DFT results

When a surface Ru atom (bonded to 6 Al and 4 Ru, and to O and C of the adsorbate; 0.1 Å above the adsorbate-free surface's top heavy atom; one of 2 alike) beside reacted Mo(CO)6 (split into C5MoO5 (on Al and Ru) and CO (on Al and Ru)) on bare RuAl (110) substrate (coverage = 1.00/nm2) is calculated with r2SCAN ΔSCF on r2SCAN+rVV10 geometries (remark: its lab check passed, but had no case like this; other products may be lower), the core-level Ru 3d5/2 binding-energy shift (relative to the substrate's own line) is 0.23 eV, the initial-state part of the Ru 3d5/2 shift (relative to the substrate's own line) is 0.31 eV and the final-state (screening) part of the Ru 3d5/2 shift (relative to the substrate's own line) is -0.08 eV.